First-principles data

[optB88-vdW//rev-vdW-DF2] CH₃CHO on the (111) surface of iridium (remark: the same calculation in rev-vdW-DF2 missed its lab check on binding energies): harmonic ΔG_ads at 200 °C, 10 Pa = 0.49 eV, harmonic ΔG_ads at 300 °C, 10 Pa = 0.77 eV, harmonic ΔG_ads at 400 °C, 10 Pa = 1.05 eV
[LAK on r²SCAN geometries] amorphous indium gallium zinc oxide with an atomic ratio of In:Ga:Zn = 2:2:1, O atom (bonded to 1 Ga and 2 Zn at 1.85 to 2.00 Å), defect-free, quenched sample 7 (remark: such values missed their lab check; a learned potential made the glass): ¹⁷O C_Q = 3.09 MHz
[DD-r²SCAN] GaN, Cr incorporated on the Ga sublattice, net spin 2 μB at charge +1 and 3 μB at charge 0 (remark: such values missed their lab check): reorganisation energy λ for q = +1, starting at the q = 0 equilibrium geometry = 0.77 eV, Huang–Rhys factor S for relaxation in charge state +1 from the geometry of charge state 0 = 12, effective phonon energy ħΩ in charge state +1, along the +1/0 configuration coordinate = 58 meV, reorganisation energy λ for q = 0, starting at the q = +1 equilibrium geometry = 0.81 eV, Huang–Rhys factor S for relaxation in charge state 0 from the geometry of charge state +1 = 14, effective phonon energy ħΩ in charge state 0, along the +1/0 configuration coordinate = 56 meV
[HSE06 on r²SCAN geometries] amorphous ternary oxide containing gallium and zinc in a mole ratio of 2 to 1, Ga atom (bonded to 5 O at 1.86 to 2.04 Å), defect-free, quenched sample 1 (remark: such values missed their lab check; a learned potential made the glass): C_Q(⁷¹Ga) = -11.6 MHz
[DD-r²SCAN] 4H-SiC, pair made of P incorporated on the C sublattice and N at an interstitial site, in its lowest form at each charge (remark: not checked against measurements): relaxation volume ΔV_rel of the 0 charge state = 21.5 Å^3, strain derivative of the formation energy in charge state 0 under tensile biaxial strain in the (001) plane = -680 meV/%, minimum ∂E_form/∂ε over orientations, uniaxial tension along [100] with lateral relaxation, charge state 0 = -356 meV/%, strain sensitivity of the defect formation energy under [100] uniaxial tensile stress, signed maximum over orientations (q = 0) = -149 meV/%
[PBE0-D3(BJ) on r²SCAN+rVV10 geometries] amorphous organosilicate dielectric (SiCOH) containing one -CH3 group per silicon atom (simulated as Si₂₂C₂₂O₃₃H₆₆), reaction Si-O + HCl → Si-Cl + H-O of one molecule with one Si-O bond, lowest found in a search over such bonds (remark: the same calculation in r2SCAN+rVV10 missed its lab check on reaction energies; the glass is a bond-switching model): product-state energy with the free molecule plus empty glass as the zero of energy (negative = more stable) = -0.33 eV
[ωB97M-V//r²SCAN+rVV10] amorphous HfO₂ surface with an OH density of 6.7 nm⁻², reaction Hf(NMe2)4 → HfC8H24N4(H)* (in which the surface's O-H bond parts, with what it took from the surface in brackets; Hf(NMe2)4 = tetrakis(dimethylamido)hafnium) at a full inhibitor layer of trimethoxy(phenyl)silane (bound by SiPh(OMe)3 + H* → SiC8H11O2* + CH4O; 2.5 per nm²), less one molecule per cell,, 1.19 nm² cell (remark: not checked against measurements; one patch of a glass that a learned potential made; the reference layer relaxed to a lower form): transition-state energy relative to the separated reactants = -0.56 eV, activation barrier from the adsorbed state = 0.55 eV, transition-state energy difference between the inhibited and uninhibited surfaces (inhibited − uninhibited, each at its best site) = 2.09 eV
[HSE06 on r²SCAN geometries] amorphous indium gallium zinc oxide with an atomic ratio of In:Ga:Zn = 2:1:2, Ga atom (bonded to 4 O; 2.69 Å from the defect) at an O vacancy (charge +2; the missing O was bonded to 1 In, 1 Ga and 1 Zn; nearest metals Zn at 2.3 Å, Ga at 2.7 Å, In at 3.0 Å, In at 3.1 Å and Ga at 3.4 Å) (remark: such values missed their lab check; a learned potential made the glass; the sign means little, as η is near 1): C_Q(⁷¹Ga) = -29.3 MHz
[HSE06-D3(BJ)//r²SCAN+rVV10] low-cristobalite SiO₂(101) carrying 4.9 single silanol (≡Si–OH) sites per nm², etch step (*O)2SiF2 + H2S(g) → (*O)SiF2(SH) + *OH (H2S breaking the Si-O back bond; once the site has reacted with 1 HF), 1.63 nm² cell: calculated gap between the highest occupied and lowest unoccupied levels of the thin slab before reaction, including surface states = 7.72 eV, HOMO level of the slab before the etch step (E_vac = 0) = -9.14 eV, slab LUMO energy vs. vacuum before the reaction step = -1.41 eV, calculated gap between the highest occupied and lowest unoccupied levels of the thin slab at the TS, including surface states = 7.44 eV, calculated E_gap (thin slab, incl. surface states, products adsorbed) = 6.70 eV
[r²SCAN+rVV10] bare Mo(110) surface, tetrakis(dimethylamido)hafnium adsorbed on a full inhibitor layer of (dimethylamino)trimethylsilane (bound by SiMe3(NMe2) → SiC5H14N* + ½ H2; 2.0 per nm²), less one molecule per cell,, 1.54 nm² cell: d(Hf_ads–Mo_surf), shortest = 2.94 Å, Δz of the precursor's Hf from the undisturbed layer's top heavy atom, positive above it = -2.1 Å, Bader charge of the adsorbate = -0.44 e
[RPBE//rev-vdW-DF2] the reaction dmbd* → CH3C(CH)C(CH2)CH3* + H* on Ru(0001), dmbd: 2,3-dimethylbutadiene: activation energy from the adsorbed reactant = 0.25 eV, saddle-point energy with respect to the gaseous reactant = -0.43 eV
[r²SCAN] amorphous InGaZnO4, O atom (neighbours Ga at 1.84 Å (which has 4 O), Ga at 1.89 Å (3 O), Zn at 1.92 Å (5 O); 2.82 Å from the defect) at an O vacancy (charge +1; the missing O was bonded to 1 In and 3 Ga; nearest metals Ga at 2.0 Å, Ga at 2.3 Å, Ga at 2.4 Å, In at 2.5 Å and Ga at 3.7 Å) (remark: a learned potential made the glass; it may ionize in a larger cell; this form is never the stable one in HSE06): s-orbital spin population in the atom's PAW sphere = 0.007 electrons, p-orbital spin population in the atom's PAW sphere = 0.036 electrons
[PBEsol ΔSCF on r²SCAN geometries] α-Al2O3 in R-3c, Ag on Al's site, charge -2, atom: O with 3 Al at 1.77 to 1.86 Å and 1 Ag at 2.08 Å, 2.1 Å from the defect (remark: such values missed their lab check): O 1s core-level shift relative to the perfect crystal = -1.49 eV
[transition-state theory on r²SCAN+rVV10] bare W(110) surface, reaction HfCp(NMe2)3 → C11H22HfN3* + H* (by C-H scission; HfCp(NMe2)3 = (cyclopentadienyl)tris(dimethylamido)hafnium) at a full inhibitor layer of isopropanol (bound by iPrOH → C3H7O* + ½ H2; 4.0 per nm²), less one molecule per cell,, 1.48 nm² cell, gas at 10 Pa (remark: not checked against measurements; a structure isn't fully relaxed; an unconfirmed saddle; assumes that the H is carried off; with estimated vibrations): log10 of the net rate per site in s⁻¹ at 150 °C, ignoring competing reactions = -8.5, log10 of the net rate per site in s⁻¹ at 250 °C, ignoring competing reactions = -8.3, log10 of the net rate per site in s⁻¹ at 350 °C, ignoring competing reactions = -8.1
[harmonic transition-state theory on RPBE//rev-vdW-DF2] reaction Ta((CH3)3CN)(N(CH3)2)2* → Ta(N(CH3)2)2* + (CH3)3CN* on Si-terminated TaSi2(10-12): log10(k_f/s⁻¹) at 200 °C = 0.1, log10(k_f/s⁻¹) at 300 °C = 2.3, log10(k_f/s⁻¹) at 400 °C = 3.9, common logarithm of the rate constant of the back reaction in s⁻¹ per site, at 300 °C and unit coverages = -2.5
[ωB97M-V//ωB97X-D3(BJ)] gas-phase dissociative ionization e⁻ + InMe(SiMe3) → In(SiMe3)⁺ + CH3 + 2 e⁻ (remark: not checked against measurements): thermochemical threshold at 0 K = 7.79 eV
[LDA] (La, W) co-doped monoclinic HfO₂ (P21/c) with 6.25% La and 3.12% W on the cation sites, stress-free, one quasi-random Hf29La2WO64 cell (remark: not checked against measurements): minimum pseudocubic lattice parameter = 5.086 Å, pseudocubic lattice parameter b_pc, with a_pc ≤ b_pc ≤ c_pc = 5.175 Å, pseudocubic long-axis length = 5.235 Å
[transition-state theory on optB88-vdW//r²SCAN+rVV10] (0001) surface of β-Si₃N₄ with 6.0 OH and 6.0 NH groups per square nanometre, reaction Ru(tmm)(CO)3 → Ru(tmm)(CO)2* + CO (Ru(tmm)(CO)3 = tricarbonyl(trimethylenemethane)ruthenium) at a full inhibitor layer of bis(dimethylamino)dimethylsilane (bound by SiMe2(NMe2)2 + H* → SiC4H12N* + C2H7N; 2.0 per nm²), less one molecule per cell,, 1.50 nm² cell, gas at 10 Pa (remark: not checked against measurements; the reference layer relaxed to a lower form; the slab has a lower form; with estimated vibrations): log10 of the net rate per site in s⁻¹ at 150 °C, ignoring competing reactions = -8.8, log10 of the net rate per site in s⁻¹ at 250 °C, ignoring competing reactions = -7.1, log10 of the net rate per site in s⁻¹ at 350 °C, ignoring competing reactions = -6.0
[r²SCAN + Boltzmann transport] delta-Ni₂Al₃ (remark: this method missed its lab check): electron-phonon resistivity at 673 K along [100] = 11.2 μΩ cm, c-axis phonon-limited resistivity at 673 K = 16.3 μΩ cm, phonon-limited electrical resistivity at 673 K, averaged over directions = 12.5 μΩ cm
[r²SCAN+rVV10//rev-vdW-DF2] atomic N adsorbed on Al/Rh-terminated RhAl(110) (remark: the same calculation in rev-vdW-DF2 missed its lab check): E_f (vs. NH₃(g), H₂(g)) = 0.93 eV
[LAK on r²SCAN geometries] amorphous indium gallium zinc oxide with an atomic ratio of In:Ga:Zn = 3:1:2, In atom (neighbours O at 2.02, 2.07, 2.08, 2.22 and 2.33 Å; nearest metal Zn at 2.99 Å; 2.72 Å from the defect) at interstitial H (charge +1; as a hydroxyl; nearest metals In at 2.6 Å, In at 2.7 Å, In at 2.7 Å, Zn at 2.9 Å and Ga at 3.0 Å) (remark: such values missed their lab check, which had only other elements; a learned potential made the glass; the structure isn't a minimum in HSE06): quadrupole coupling constant C_Q of ¹¹⁵In = 194 MHz, EFG tensor asymmetry = 0.69
[ωB97X-D3(BJ)] transition state of the gas-phase ligand exchange WCl6 + SiH3N(CH3)2 → W(N(CH3)2)Cl5 + SiH3Cl, singlet path: modulus of the imaginary frequency ω‡ = 136 cm-1, Hirshfeld partial charge summed over the first reactant's atoms = 0.04 e
[harmonic transition-state theory on RPBE//rev-vdW-DF2] CH₂CO* → CH₂C* + O* step on the Si-terminated IrSi(011) slab (axes b < a < c): log10(k_f/s⁻¹) at 200 °C = -1.7, log10(k_f/s⁻¹) at 300 °C = 0.9, log10(k_f/s⁻¹) at 400 °C = 2.7, common logarithm of the rate constant of the back reaction in s⁻¹ per site, at 300 °C and unit coverages = 7.4, log10 of the reaction probability per gas-surface collision at 300 °C = -7.4
[r²SCAN+rVV10] isolated slab of 10 cation layers cleaved from bulk rutile TiO₂ (P42/mnm) along the (001) plane, 2×2 cell, with 4 H2O taken up on each face per 84 Å² cell (remark: not checked against measurements): effective coordination number in cation layer 1 from the surface, averaged over both faces = 4.65, effective coordination number in cation layer 2 from the surface, averaged over both faces = 5.3, effective coordination number in cation layer 3 from the surface, averaged over both faces = 5.7, effective coordination number in cation layer 4 from the surface, averaged over both faces = 5.8, effective coordination number in cation layer 5 from the surface, averaged over both faces = 5.8